Computed values

| formula | system | theory | remark | kinetic energy of the atoms that stay (at the run's end, after 499 fs) [eV] | gain in potential energy (at the run's end, after 499 fs) [eV] | energy carried off by the damping that stands for the surrounding solid (at the run's end, after 499 fs) [eV] |
|---|---|---|---|---|---|---|
| Cl-Ge(100)(2×1) with one Ge-Cl bond on each dimer atom | one impact of a neutral 25 eV Ar atom, incident along the normal, aimed at a point 0.1 Å from the highest atom, which is Cl, on a line that passes 0.10 Å from Cl 2.0 Å above the top and 0.69 Å from Ge at the top, slab at 0 K | r²SCAN molecular dynamics | one trajectory, not a mean | 7.31 | 12.94 | 3.94 |